DFT results

LiTlMnI4 (I-4, No. 82) by r2SCAN + spin-orbit coupling → orbital moments (spins along c, I) 0.001 μB, orbital moments (spins along a, Mn) 0.018 μB, orbital moments (spins along a, I) 0.002 μB
Ag2NiGeS4 (P1) by r2SCAN meta-GGA → field gradient's asymmetry (Ni) 0.63, field gradient's asymmetry (Ge) 0.65
RbFe(SO4)2 (P-3, No. 147), at 300 kelvin by r2SCAN+U → lattice thermal conductivity 1.9 W/(m K), isotopically pure lattice thermal conductivity 1.9 W/(m K), lattice thermal conductivity in 100 nm grains 1.6 W/(m K), heat capacity weighted anharmonic linewidth percent of frequency 3.2
FeRu4Ir4 (I4/mmm) by r2SCAN + spin-orbit coupling → orbital moments (spins along c, Ir) 0.014 μB, orbital moments (spins along [110], Fe) 0.099 μB, orbital moments (spins along [110], Ru) 0.009 μB, orbital moments (spins along [110], Ir) 0.010 μB